Simulation summary

Task: estimate the r2SCAN meta-GGA result for Re(Si) in beta-Si3N4 (P6_3/m) (spin magnetic moments of 1 and 2 μB in charge states -4 and -5, respectively, metastable in charge state -4) (remark: one charge is never the lowest (negative U); a lower electronic state was found; an unsure charge correction; this method missed its lab check).
Answer: transition level above valence band (-4/-5) 3.85 eV and transition level below conduction band (-4/-5) 1.14 eV

Q: What does r2SCAN with HSE06 band edges give for Ge(C) in Si2CN4 (Aea2) (remark: the host's gap may be too narrow)?
A: The transition level above valence band (0/-1) is 2.79 eV, the transition level below conduction band (0/-1) is 2.98 eV, the transition level above valence band (-1/-2) is 4.01 eV and the transition level below conduction band (-1/-2) is 1.76 eV.

Task: estimate the HSE06 hybrid DFT result for W(Al) in Al7BN8 (Cm) (chemically ordered alloy, 4b site, 4 N neighbors, mean bond length 1.90 Å) (remark: spin-orbit coupling matters here, and is left out; less sure for a partly filled d or f shell; the host's gap may be too narrow).
Answer: transition level above valence band (0/-1) 3.79 eV and transition level below conduction band (0/-1) 1.27 eV

Q: What does DD-RSH-CAM give for interstitial Al in BN (F-43m) (remark: a lower state may be missing; the guest may have taken a host atom's site; this method missed its lab check)?
A: The transition level above valence band (+3/+1) is 2.45 eV, the transition level below conduction band (+3/+1) is 4.09 eV, the transition level above valence band (+1/0) is 4.06 eV and the transition level below conduction band (+1/0) is 2.48 eV.

Task: estimate the DD-RSH-CAM result for As(O) in rutile TiO2 (P4_2/mnm) (remark: an unsure finite-size correction; this method missed its lab check).
Answer: transition level above valence band (+5/+4) 3.45 eV and transition level below conduction band (+5/+4) 0.63 eV

Task: estimate the DD-r2SCAN result for interstitial O in wurtzite ZnO (P63mc) (in its lowest form at each charge) (remark: not checked against measurements).
Answer: transition level above valence band (+1/0) 1.01 eV, pressure coefficient of the transition level's height above the valence band (+1/0) -20 meV/GPa and pressure coefficient of the transition level's depth below the conduction band (+1/0) 35 meV/GPa

Task: estimate the r2SCAN meta-GGA result for Ag(Hf) in ordered Hf0.5Zr0.5O2 (Pc) (ordered alloy, lowest-energy configuration for each charge state) (remark: not checked against measurements).
Answer: transition level above valence band (-1/-2) 1.30 eV, pressure coefficient of the transition level's height above the valence band (-1/-2) 30 meV/GPa and pressure coefficient of the transition level's depth below the conduction band (-1/-2) -17 meV/GPa

Q: What does HSE06 hybrid DFT give for F(O) in monoclinic HfO2 (P2_1/c) (ground-state configuration in each charge state) (remark: not checked against measurements)?
A: The transition level above valence band (+1/0) is 5.52 eV, the pressure coefficient of the transition level's height above the valence band (+1/0) is 13 meV/GPa and the pressure coefficient of the transition level's depth below the conduction band (+1/0) is -12 meV/GPa.

Q: What does HSE06 hybrid DFT give for Ta(Ga) in zinc-blende GaAs (remark: spin-orbit coupling matters here, and is left out; less sure for a partly filled d or f shell; a charge may not be stable)?
A: The transition level above valence band (+2/+1) is 0.13 eV and the transition level below conduction band (+2/+1) is 1.23 eV.

Q: What does DD-RSH-CAM give for vanadium substituting for Zr in tetragonal ZrO2 (remark: not converged with the cell's size; less sure for a partly filled d or f shell; this method missed its lab check)?
A: The transition level above valence band (-2/-3) is 6.19 eV and the transition level below conduction band (-2/-3) is 0.47 eV.

Q: What does DD-r2SCAN give for V(Ge)-C(Ge) in diamond-cubic Ge (total magnetic moment 2 μB for q = -2 and 1 μB for q = -3) (remark: the spin is unsure; less sure for a partly filled level; depends on the cell's size)?
A: The transition level above valence band (-2/-3) is 0.60 eV and the transition level below conduction band (-2/-3) is 0.11 eV.

Task: estimate the r2SCAN+rVV10 with HSE06 band edges result for As(Mo) in 2H-MoSe2 (remark: this method missed its lab check).
Answer: transition level above valence band (0/-1) 0.61 eV and transition level below conduction band (0/-1) 0.78 eV

Q: What does rev-vdW-DF2 give for Se_Sn in free-standing monolayer 1T-SnSe2 (remark: an unsure charge correction; such values missed their lab check)?
A: The transition level above valence band (+2/0) is -0.44 eV, the transition level below conduction band (+2/0) is 1.15 eV and the transition level relative to the vacuum level (+2/0) is -6.61 eV.

Q: What does HSE06 hybrid DFT give for an adatom of P on free-standing monolayer phosphorene (remark: such values missed their lab check)?
A: The transition level above valence band (+1/0) is 0.61 eV, the transition level below conduction band (+1/0) is 0.99 eV, the transition level relative to the vacuum level (+1/0) is -4.85 eV, the transition level above valence band (0/-1) is 1.19 eV, the transition level below conduction band (0/-1) is 0.41 eV and the transition level relative to the vacuum level (0/-1) is -4.27 eV.

Task: estimate the r2SCAN with HSE06 band edges result for Se(O) in α-quartz SiO2 (remark: the host's gap may be too narrow; the carriers probably lie mostly on the host's atoms).
Answer: transition level above valence band (+1/0) 2.18 eV and transition level below conduction band (+1/0) 5.61 eV

Task: estimate the DD-r2SCAN result for In(Si)-B(Si) in c-Si (ground-state configuration in each charge state) (remark: the pair may not be bound).
Answer: transition level above valence band (-1/-2) 0.64 eV, pressure coefficient of the transition level's height above the valence band (-1/-2) -7 meV/GPa and pressure coefficient of the transition level's depth below the conduction band (-1/-2) -10 meV/GPa

Task: estimate the DD-RSH-CAM result for Sb(Ti) in tetragonal perovskite BaTiO3 (remark: the perfect host is probably unstable at 0 K; this method missed its lab check).
Answer: transition level above valence band (+1/0) 3.39 eV, transition level below conduction band (+1/0) 0.97 eV, transition level above valence band (0/-1) 4.06 eV and transition level below conduction band (0/-1) 0.29 eV

Q: What does DD-RSH-CAM give for La(Y) in cubic Y2O3 (Ia-3) (lattice site of multiplicity 8 and Wyckoff letter a, bonded to 6 O, bond lengths averaging 2.28 Å) (remark: less sure for a partly filled d or f shell; the carriers may be the host's own; a charge may not be stable; the host's gap may be too wide)?
A: The transition level above valence band (0/-1) is 6.37 eV and the transition level below conduction band (0/-1) is 0.72 eV.

Q: What does DD-r2SCAN give for O(As) in zinc-blende AlAs (ground-state configuration in each charge state) (remark: not checked against measurements)?
A: The transition level above valence band (+1/0) is 1.46 eV, the pressure coefficient of the transition level's height above the valence band (+1/0) is -13 meV/GPa and the pressure coefficient of the transition level's depth below the conduction band (+1/0) is -5 meV/GPa.

Q: What does DD-RSH-CAM + a hydrogenic model with r2SCAN's band mass give for F(O) in cubic SrTiO3 (Pm-3m) (remark: this method missed its lab check)?
A: The transition level above valence band (+1/0) is 4.27 eV and the transition level below conduction band (+1/0) is 0.00 eV.

Q: What does rev-vdW-DF2 give for Co on W's site beside a vacancy of S in free-standing monolayer 2H-WS2 (remark: such values missed their lab check)?
A: The transition level above valence band (+1/0) is 0.29 eV, the transition level below conduction band (+1/0) is 1.57 eV, the transition level relative to the vacuum level (+1/0) is -5.64 eV, the transition level above valence band (0/-1) is 1.29 eV, the transition level below conduction band (0/-1) is 0.57 eV and the transition level relative to the vacuum level (0/-1) is -4.63 eV.

Task: estimate the r2SCAN+rVV10 with HSE06 band edges + a hydrogenic model with r2SCAN's band mass result for C(P) in ordered InAs0.25P0.75 (P-43m) (ordered alloy) (remark: this method missed its lab check).
Answer: transition level above valence band (0/-1) 0.04 eV and transition level below conduction band (0/-1) 1.11 eV

Q: What does HSE06 hybrid DFT give for an adatom of H on the S face on free-standing monolayer MoSSe (Janus 2H) (remark: such values missed their lab check)?
A: The transition level above valence band (+1/0) is 1.37 eV, the transition level below conduction band (+1/0) is 0.74 eV and the transition level relative to the vacuum level (+1/0) is -4.70 eV.

Task: estimate the HSEsol result for Zn(Ga)-Li(Zn) in InGaZnO4 (P2/m) (cations ordered, energetically most favourable configuration at each charge) (remark: not checked against measurements).
Answer: transition level above valence band (0/-1) 0.74 eV, pressure coefficient of the transition level's height above the valence band (0/-1) -28 meV/GPa and pressure coefficient of the transition level's depth below the conduction band (0/-1) 51 meV/GPa

Task: estimate the r2SCAN with HSE06 band edges result for P on Zr's site in ZrSiO4 (I41/amd) (remark: the carriers may be the host's own; a charge may not be stable; the host's gap may be too narrow; this method missed its lab check).
Answer: transition level above valence band (-1/-2) 6.03 eV and transition level below conduction band (-1/-2) 0.42 eV

Q: What does r2SCAN with HSE06 band edges give for Co(i) in cubic GaP (remark: a lower state may be missing; less sure for a partly filled d or f shell)?
A: The transition level above valence band (+1/0) is 1.39 eV, the transition level below conduction band (+1/0) is 0.87 eV, the transition level above valence band (0/-1) is 1.68 eV and the transition level below conduction band (0/-1) is 0.58 eV.

Q: What does DD-RSH-CAM give for Hf(Pb) in ordered PbZr0.5Ti0.5O3 (R3m) (lattice site of multiplicity 3 and Wyckoff letter a, bonded to 9 O, bond lengths averaging 2.77 Å) (remark: a lower state may be missing; spin-orbit coupling matters here, and is left out; less sure for a partly filled d or f shell)?
A: The transition level above valence band (+2/+1) is 3.06 eV and the transition level below conduction band (+2/+1) is 1.33 eV.

Task: estimate the r2SCAN with HSE06 band edges result for Fe(Si) in ordered Ge0.25Si0.75 (P-4m2) (ordered alloy, host site 2g (neighbors: 2 × Si, 2 × Ge, ⟨d⟩ = 2.38 Å)) (remark: less sure for a partly filled d or f shell; this method missed its lab check).
Answer: transition level above valence band (0/-1) 0.52 eV and transition level below conduction band (0/-1) 0.41 eV

Q: What does HSE06 hybrid DFT give for Ti substitution at Mo paired with a neighbouring H adatom, free-standing 2D 2H-MoS2 (remark: the same atoms are lower as another defect; such values missed their lab check)?
A: The transition level above valence band (0/-1) is 0.91 eV, the transition level below conduction band (0/-1) is 1.32 eV and the transition level relative to the vacuum level (0/-1) is -5.47 eV.

Task: estimate the HISS result for V(Ga) in β-Ga2O3 (C2/m) (4-coordinate Ga site, mean Ga–O bond length 1.84 Å, spin-only moments 2 μB (charge -1) and 1 μB (charge -2), charge -1 in a higher-lying local minimum) (remark: one charge is never the lowest (negative U); this method missed its lab check).
Answer: transition level above valence band (-1/-2) 2.14 eV and transition level below conduction band (-1/-2) 3.25 eV

Task: estimate the DD-RSH-CAM result for As(i) in orthorhombic Ta3N5 (remark: a lower state may be missing; this method missed its lab check).
Answer: transition level above valence band (+3/+1) 1.81 eV and transition level below conduction band (+3/+1) 0.49 eV

Q: What does r2SCAN with HSE06 band edges give for Cr(i) in bixbyite Sc2O3 (remark: a lower state may be missing; less sure for a partly filled d or f shell; a charge may not be stable; an unsure finite-size correction; the carriers may be the host's own; the host's gap may be too narrow)?
A: The transition level above valence band (+5/+4) is 0.24 eV and the transition level below conduction band (+5/+4) is 5.45 eV.